## orthorhombic TaNbMo2Al12 (Pmmm, no. 47), -3.6% uniaxial strain along [100]
r2SCAN results
a-axis lattice constant: 3.655 Å
b: 7.816 Å
length of lattice vector c: 8.449 Å
mass per unit volume: 5.432 g/cm3
average distance from each atom to its closest neighbor: 2.663 Å
smallest first-neighbour distance of molybdenum: 2.598 Å

## hexagonal Zn2PH (P-6m2, no. 187), at 4 GPa
r2SCAN results
a-axis lattice constant: 3.917 Å
length of lattice vector c: 4.588 Å
mass per unit volume: 4.433 g/cm3
average distance from each atom to its closest neighbor: 2.261 Å
smallest first-neighbour distance of phosphorus: 2.261 Å
longest P–neighbour distance in the first coordination sphere: 2.294 Å